| crystal | symmetry | case | theory | remark | ΔE_f [eV] |
|---|---|---|---|---|---|
| C3Hf2Zr | P-3m1, trigonal | neutral Zr monovacancy (V_{Zr}), vs. pure elements, 24 atoms/cell | GGA-PBEsol | - | 9.6 |
| Au3Pt5 | I4/mmm, tetragonal | neutral Au monovacancy (V_{Au}) (next to 4 Au and 8 Pt), in the gold-rich limit, using a cell of 32 atoms | PET-MAD-S 1.6 (machine-learned potential) | - | 0.6 |
| Ba3P4 | Cc | neutral H interstitial, 28-atom cell, P-rich | MACE-MPA-0 (machine-learned potential) | - | 0.2 |
| HfCo2 | Fd-3m | neutral Co vacancy, 24-atom cell, Hf-rich | PET-OMat-S (machine-learned potential) | - | 1.5 |
| CaMgO4 | P2_1/c, monoclinic | neutral Ca on the Mg site (Ca_{Mg}), vs. pure elements, 24 atoms/cell | GGA-PBEsol | - | -0.3 |
| Hf3S6Se2Zr | Cm, monoclinic | neutral Se on the S site (Se_{S}) (site 4 of 6), vs. pure elements, 24 atoms/cell | DFT-LDA | doubtful: it includes the strain energy of another functional's geometry | 0.7 |
| Ga2GeLi2Si | P-4m2, tetragonal | neutral Ge on the Ga site (Ge_{Ga}), vs. pure elements, 24 atoms/cell | GGA-PBEsol | - | 0.8 |
| HfSn3O8 | Cmmm | neutral Hf-on-Sn antisite (site 2 of 2), 24-atom cell, from the pure elements | GGA-PBEsol | doubtful: it includes the strain energy of another functional's geometry | -5.4 |
| ordered Sn0.25Si0.75 | P-4m2, tetragonal | neutral Sn on the Si site (Sn_{Si}) (next to 4 Si), in the silicon-rich limit, using a cell of 32 atoms | DFT-LDA | - | -0.3 |
| CHf2N2Ti | Imm2, orthorhombic | neutral B interstitial defect (B_{i}), vs. pure elements, 30 atoms/cell | r²SCAN | doubtful: it includes the strain energy of another functional's geometry | 4.1 |
| AlGaInO6Sc | R3, rhombohedral | neutral Al on the Sc site (Al_{Sc}), vs. pure elements, 40 atoms/cell | r2SCAN+rVV10 | - | 1.8 |
| ScAlO3 (scandium aluminate) | R3c, rhombohedral | neutral O monovacancy (V_{O}), vs. pure elements, 70 atoms/cell | RPBE | doubtful: it includes the strain energy of another functional's geometry | 6.3 |